tetragonal Co2IrV (P4/mmm) | r2SCAN | average vanadium spin moment with its induced spin polarisation included: 0.83 μ_B | average cobalt spin moment with its induced spin polarisation included: 1.27 μ_B
tetragonal HfRh4Sc5 (P4/mmm) | r2SCAN | shear modulus of elasticity: 53.6 GPa | E-modulus: 141 GPa | Poisson's ratio: 0.31 | density ρ: 7.58 g/cc | modulus of hydrostatic compression: 124 GPa | universal anisotropy factor AU: 0.06